When the transition structure for the gas-phase insertion reaction between TiF$_{4}$ and SiCl$_{2}$ to give Ti(SiCl$_{2}$F)F$_{3}$ (on the singlet potential energy surface) is calculated with ωB97X-D3(BJ), the d(Ti–F) of the breaking bond is 1.88 Å, the MBO of the breaking Ti–F bond is 0.59, the interatomic distance R(Ti-Si) of the incipient bond is 2.69 Å, the MBO(Ti···Si) for the bond being formed is 0.50, the interatomic distance R(Si-F) of the incipient bond is 2.16 Å and the MBO(Si···F) for the bond being formed is 0.32.
When MoOI$_{4}$(ads) → MoI$_{4}$(ads) + O(ads) on Si-terminated tetragonal MoSi$_{2}$(112) is calculated with rev-vdW-DF2 (remark: this method missed its lab check; an earlier saddle may be higher), the E$_{TS}$ − E(gas-phase reactant) is -3.83 eV.
When a freestanding (110)-oriented HfO$_{2}$ thin film 8 cation layers thick, cut from the ferroelectric orthorhombic Pca2_1 phase ([001] polar axis, nitrogen replacing surface oxygen, 1 × (2 N for 3 O) per face per 36 Å²) is calculated with r²SCAN+rVV10 (remark: not checked against measurements; the k-mesh can miss a band edge), the E$_{vac}$ − E$_{VBM}$ averaged over both surfaces is 5.42 eV, the E$_{vac}$ − E$_{CBM}$ averaged over both faces is 1.65 eV and the calculated bandgap energy (counting any surface states) is 3.77 eV.
We ran r²SCAN on an interstitial Li solute atom in hydrogenated amorphous silicon carbonitride SiCN:H (39% H) (net charge 0, mean of the cells) (remark: not checked against measurements; the glass is a bond-switching model; charge or spin leaves the guest in some cells) and found that its barrier to diffuse 10 Å from its lowest-energy site is 1.25 eV.
We ran optB88-vdW//rev-vdW-DF2 on the reaction IrO(hfac)* → Ir(hfac)* + O* on Ir(111) (hfac: hexafluoroacetylacetonate) (remark: this method puts whole depositions too far uphill) and found that its Δ$_{r}$E for separately adsorbed species is -0.08 eV.
When substitutional rhenium on the gallium site ($\mathrm{Re_{Ga}}$) in ZnInGaO$_{4}$ (space group R3m, No. 160) is calculated with r²SCAN with HSE06 band edges (remark: a further charge may be stable), the highest stable charge state is 4 e and the lower end of the stable charge-state range is 0.00 e.
We ran rev-vdW-DF2 on Al(CH$_{3}$)Cl$_{2}$* on Al-terminated RuAl(100) (remark: this method missed its lab check on binding energies) and found that its adsorption free energy in the harmonic approximation at 200 °C and 10 Pa is -0.82 eV, its adsorption free energy in the harmonic approximation at 300 °C and 10 Pa is -0.55 eV and its adsorption free energy in the harmonic approximation at 400 °C and 10 Pa is -0.27 eV.
We ran ωB97M-V//ωB97X-D3(BJ) on the formation of the LaHCl⁺/Cl⁻ ion pair in electron collisions with free LaHCl$_{2}$ molecules (remark: not checked against measurements) and found that its thermodynamic threshold (T = 0 K) is 7.54 eV.
When the dissociation of adsorbed CH$_{2}$C(O)CHCCH to adsorbed CH$_{2}$C(O)CHCC and H on Sc/Si-terminated ScSi(010) (unit cell with c < a < b) is calculated with optB88-vdW//rev-vdW-DF2 (remark: the same calculation in rev-vdW-DF2 missed its lab check), the activation energy (E$_{a}$) relative to the adsorbed reactant state is 1.01 eV.
We ran r²SCAN+rVV10 on rescaled r²SCAN geometries on the V_Sc–F complex in ScAl (space group Pm-3m, No. 221) (F adjacent to 2 Al and 3 Sc, including the cost of creating the Sc vacancy, relative to gas-phase F$_{2}$ and pure scandium) (remark: not checked against measurements) and found that its dissolution energy neglecting zero-point vibrations is -2.23 eV and its dissolution energy with r2SCAN zero-point correction is -2.22 eV.
When substitutional palladium on the tungsten site ($\mathrm{Pd_{W}}$) in tungstenite (WS$_{2}$) (space group P6$_{3}$/mmc, No. 194) is calculated with r²SCAN+rVV10 (remark: the spin is unsure), the unpaired electron count at charge +1 is 1, the unpaired electron count at charge -1 is 1, the unpaired electron count at charge -2 is 0.0, the Pd site-projected magnetic moment inside the PAW augmentation sphere, defect charge +1 is 0.05 μ_B and the Pd site-projected magnetic moment inside the PAW augmentation sphere, defect charge -1 is 0.06 μ_B.
When the gas-phase dissociative ionization e⁻ + Mo(NtBu)2(NMe2) → Mo(NtBu)2 + NMe2⁺ + 2 e⁻ is calculated with r²SCAN-D4//ωB97X-D3(BJ) (remark: not checked against measurements; a ground state's spin is unsure; the ion is taken intact, though it has a lower isomer), the thermodynamic threshold (T = 0 K) is 12.11 eV.
We ran r²SCAN on an O atom (neighbours Ga at 1.85 Å (which has 4 O), Ga at 1.94 Å (4 O), Ga at 1.98 Å (4 O); 2.43 Å from the defect) at an O vacancy (charge +2; the missing O was bonded to 2 In and 1 Ga; nearest metals Ga at 2.0 Å, Ga at 2.4 Å, In at 2.4 Å, In at 3.0 Å and Ga at 3.0 Å) in a-InGaZnO (In:Ga:Zn = 1:3:2) (remark: not checked against measurements; a learned potential made the glass; includes a lasting rearrangement of the glass; without the cell's charged background, about 0.2 eV higher per unit of positive charge; with the core hole its sign may differ) and found that its initial-state contribution to the O 1s binding energy shift from the average over O atoms in the defect-free film is 0.97 eV and its initial-state O 1s core-level binding energy shift relative to the same atom in the defect-free structure is 0.87 eV.
We ran r²SCAN on a Zn atom (bonded to 4 O; 3.22 Å from the defect) at an O vacancy holding one H (charge +1; as H on metal; the missing O was bonded to 3 In and 1 Ga; nearest metals In at 2.0 Å, In at 2.2 Å, In at 2.3 Å, Ga at 2.8 Å and Zn at 3.2 Å) in a-InGaZnO (In:Ga:Zn = 3:1:2) (remark: not checked against measurements; a learned potential made the glass; without the cell's charged background, about 0.2 eV higher per unit of positive charge; with the core hole its sign may differ) and found that its initial-state contribution to the Zn 1s binding energy shift from the average over Zn atoms in the defect-free film is -0.09 eV and its initial-state Zn 1s core-level binding energy shift relative to the same atom in the defect-free structure is -0.01 eV.
We ran r²SCAN+rVV10//rev-vdW-DF2 on W(110) slab with adsorbed atomic N (remark: the same calculation in rev-vdW-DF2 missed its lab check) and found that its formation energy relative to NH$_{3}$(g) and H$_{2}$(g) is -1.17 eV.
We ran RPBE on near-interface trivalent silicon (two N back bonds, one O back bond), Si$_{4}$O$_{5}$N$_{2}$ on Si(001) (1.9 Å into the amorphous Si4O5N2 from interface 1, total charge 0, reaction: Si• + H2O → Si-OH + H) (remark: one path at one site in one model; an end point may not be fully relaxed; the path dips below its start; not checked against measurements) and found that its energy of reaction (final minus initial state) is 0.12 eV.